Compound; Space group; System; Functional; Remark; Result
RuAl; Pm-3m; (301) surface, unreconstructed, vicinal to Al-ended (100), lowest-energy edge termination in PBEsol at midway chemical potentials, whose least coordinated atom is Al with 6 neighbours, with 0.5 more Al atoms per period than the crystal and its terraces would have; GGA-PBEsol; not checked against measurements; surface energy σ (chemical potentials midway between the pure elements' limits) 1.9 J/m2
a free-standing (010) film of 6 cation layers cut from antipolar orthorhombic (Pbca) ZrO2; -; indexed on a 10.1 × 5.3 × 5.1 Å cell, with 2 × (O replaced by NH) on each face per 51 Å² cell; one-shot HSE06 on r2SCAN+rVV10 orbitals and geometries; not checked against measurements; "surface energy σ (mean of both faces, relative to the crystal and free NH3 and H2O at 0 K) 2.2 J/m2; formation energy relative to bulk monoclinic P21/c and gas-phase NH3 and H2O at 0 K 640.3 meV per cation; bulk energy of the parent phase with respect to monoclinic P21/c bulk 54.5 meV per cation; reaction energy ΔE per replacement of O with NH on the pristine film, consuming NH3 and releasing H2O (negative if favourable) 1.046 eV"
freestanding HfO2 membrane with (100) faces and 8 cation layers, derived from the tetragonal P42/nmc polymorph; -; Miller indices referred to a 3.6 × 3.6 × 5.2 Å cell, 5 H2O adsorbed per 37 Å² surface cell on each side; r2SCAN on r2SCAN+rVV10 geometries; "the same calculation in r2SCAN+rVV10 missed its lab check; it may have no barrier to the lower form; only metastable"; surface energy σ (mean of both faces, relative to the crystal and free H2O at 0 K) -0.8 J/m2
a free-standing (11-20) film of 10 cation layers cut from wurtzite (P63mc) GaN; -; at -2% biaxial strain, bare; r2SCAN on r2SCAN+rVV10 geometries; not checked against measurements; "surface energy σ (mean of both faces, relative to the equally strained crystal) 2.1 J/m2; energy relative to the bulk wurtzite (P63mc) phase without strain 379.4 meV per cation; energy of the equally strained crystal that it was cut from relative to the bulk wurtzite (P63mc) phase without strain 26.6 meV per cation; absolute value of the vacuum-level discontinuity across the film 0.00 eV"
a free-standing (001) film of 6 cation layers cut from brookite (Pbca) TiO2; -; indexed on a 9.2 × 5.4 × 5.1 Å cell, at -2% biaxial strain, bare; one-shot HSE06 on r2SCAN+rVV10 orbitals and geometries; not checked against measurements; surface energy σ (mean of both faces, relative to the equally strained crystal) 1.1 J/m2
freestanding Hf0.5Zr0.5O2 membrane with (100) faces and 8 cation layers, derived from the tetragonal P42/nmc polymorph; -; indexed using lattice parameters 3.6, 3.6 and 5.2 Å, Hf planes alternating with Zr planes, 2 exchange(s) of type O → 2 F per 37 Å² on each of the two surfaces; LDA on r2SCAN+rVV10 geometries; "not checked against measurements; it may have no barrier to the lower form; only metastable"; "surface energy σ (mean of both faces, relative to the crystal and free HF and H2O at 0 K) -0.4 J/m2; formation energy relative to bulk monoclinic P21/c and gas-phase HF and H2O at 0 K -21.2 meV per cation; absolute value of the vacuum-level discontinuity across the film 0.00 eV"
free-standing θ-Al2O3(001) slab (C2/m) with 6 cation layers; -; hkl for a 11.8 × 2.9 × 5.6 Å cell, 2×1 in-plane cell, +5 H2O per face per 34 Å²; LDA on r2SCAN+rVV10 geometries; the same calculation in r2SCAN+rVV10 missed its lab check; "surface energy σ (mean of both faces, relative to the crystal and free H2O at 0 K) -1.9 J/m2; ΔE_ads per H2O vs. the bare slab (exothermic if negative) -1.916 eV"
orthorhombic TiSi2 (titanium disilicide); Fddd; (101) surface plane, axes: 4.8 × 8.3 × 8.5 Å; r2SCAN+rVV10//rev-vdW-DF2; not checked against measurements; surface energy σ 2.1 J/m2
orthorhombic Rh2Si(102) surface; Pnma; outer planes as cut: Rh/Rh/Rh/Rh at depths of 0.0/0.5/0.9/1.1 Å, axes: 5.5 × 3.9 × 7.4 Å; rev-vdW-DF2; not checked against measurements; "surface energy σ (at mid-range chemical potentials) 3.1 J/m2; surface energy σ (Si-poor limit) 2.9 J/m2; surface energy σ (Si-rich limit) 3.4 J/m2"
orthorhombic PtSi (platinum silicide); Pnma; (011) surface plane, outer planes as cut: Si2/Si2/Pt2/Pt2 at depths of 0.0/1.0/1.9/2.2 Å, axes: 5.7 × 3.6 × 6.0 Å; rev-vdW-DF2; "not checked against measurements; the surface reconstructs far from this termination"; "surface energy σ (at mid-range chemical potentials) 1.8 J/m2; surface energy σ (Si-poor limit) 2.0 J/m2; surface energy σ (Si-rich limit) 1.6 J/m2"
isolated MgO(110) slab of 10 cation planes built from the B1 (Fm-3m) phase; -; in-plane lattice constants optimized, areas taken before relaxation, unpassivated; LDA on r2SCAN+rVV10 geometries; not checked against measurements; "surface energy σ (mean of both faces) 2.4 J/m2; energy relative to the bulk rock salt (Fm-3m) phase 367.4 meV per cation; absolute value of the vacuum-level discontinuity across the film 0.00 eV"
cubic Al3Sc (scandium trialuminide); Pm-3m; (110) surface plane, outer planes as cut: Al2/AlSc/Al2/AlSc at depths of 0.0/1.4/2.9/4.3 Å; rev-vdW-DF2; not checked against measurements; "surface energy σ (at mid-range chemical potentials) 1.5 J/m2; surface energy σ (Al-poor limit) 1.6 J/m2; surface energy σ (Al-rich limit) 1.4 J/m2"
a free-standing (110) film of 4 cation layers cut from rutile (P42/mnm) SnO2; -; at +2% biaxial strain, bare; r2SCAN on r2SCAN+rVV10 geometries; not checked against measurements; "surface energy σ (mean of both faces, relative to the equally strained crystal) 1.3 J/m2; energy relative to the bulk rutile (P42/mnm) phase without strain 489.6 meV per cation; energy of the equally strained crystal that it was cut from relative to the bulk rutile (P42/mnm) phase without strain 37.6 meV per cation; absolute value of the vacuum-level discontinuity across the film 0.00 eV"
a free-standing (11-20) film of 10 cation layers cut from wurtzite (P63mc) ZnO; -; at +2% biaxial strain, bare; one-shot HSE06 on r2SCAN+rVV10 orbitals and geometries; not checked against measurements; "surface energy σ (mean of both faces, relative to the equally strained crystal) 1.0 J/m2; energy relative to the bulk wurtzite (P63mc) phase without strain 189.1 meV per cation; energy of the equally strained crystal that it was cut from relative to the bulk wurtzite (P63mc) phase without strain 6.8 meV per cation"
PtAl2; Fm-3m; (210) surface, outer planes as cut: Pt/Al2/Pt/Al2 at depths of 0.0/0.7/1.3/2.0 Å; RPBE//rev-vdW-DF2; not checked against measurements; surface energy σ (at mid-range chemical potentials) 1.5 J/m2
orthorhombic ScSi (scandium monosilicide); Cmcm; (131) surface plane, outer planes as cut: Sc/Sc/Si2/Sc at depths of 0.0/1.4/1.7/2.1 Å, axes: 4.0 × 9.9 × 3.7 Å; rev-vdW-DF2; not checked against measurements; "surface energy σ (at mid-range chemical potentials) 2.1 J/m2; surface energy σ (Si-poor limit) 1.9 J/m2; surface energy σ (Si-rich limit) 2.4 J/m2"
a free-standing (0001) film of 2 cation layers cut from hexagonal (P-3m1) La2O3; -; indexed on a 3.9 × 3.9 × 6.1 Å cell, bare; PBEsol on r2SCAN+rVV10 geometries; not checked against measurements; "surface energy σ (mean of both faces) 0.8 J/m2; energy relative to the bulk hexagonal (P-3m1) phase 662.1 meV per cation; absolute value of the vacuum-level discontinuity across the film 0.00 eV"
cubic IrAl(210) surface; Pm-3m; outer planes as cut: Al/Ir/Al/Ir at depths of 0.0/0.7/1.3/2.0 Å; optB88-vdW//rev-vdW-DF2; not checked against measurements; surface energy σ (at mid-range chemical potentials) 2.0 J/m2
CoSi; P213; (201) surface, outer planes as cut: Co/Co/Si/Si at depths of 0.0/0.2/0.3/0.6 Å; r2SCAN+rVV10//rev-vdW-DF2; not checked against measurements; surface energy σ 2.9 J/m2
cubic PdAl(100) surface; P2_13; outer planes as cut: AlPd/AlPd/Al/Pd at depths of 0.0/1.5/2.4/2.5 Å; optB88-vdW//rev-vdW-DF2; not checked against measurements; surface energy σ 1.9 J/m2
orthorhombic NiSi (nickel monosilicide); Pnma; (101) surface plane, outer planes as cut: Ni/Ni/Si/Si at depths of 0.0/0.1/0.2/0.8 Å, axes: 5.2 × 3.4 × 5.6 Å; optB88-vdW//rev-vdW-DF2; not checked against measurements; surface energy σ 1.9 J/m2
hexagonal TaSi2 (tantalum disilicide); P6_422; (10-11) surface plane, outer planes as cut: Si/Si/Si/TaSi at depths of 0.0/0.1/0.7/1.2 Å; RPBE//rev-vdW-DF2; not checked against measurements; surface energy σ (at mid-range chemical potentials) 1.8 J/m2
6-cation-layer rutile (P42/mnm) GeO2(101) slab in vacuum; -; without adsorbed species; one-shot HSE06 on r2SCAN+rVV10 orbitals and geometries; not checked against measurements; "surface energy σ (mean of both faces) 1.6 J/m2; energy with the rutile-structured bulk (P42/mnm) taken as zero 386.0 meV per cation"
Pd2Si; P-62m; (10-10) surface, outer planes as cut: Pd/Si/Pd/Pd at depths of 0.0/0.4/0.7/1.9 Å; optB88-vdW//rev-vdW-DF2; not checked against measurements; surface energy σ 1.9 J/m2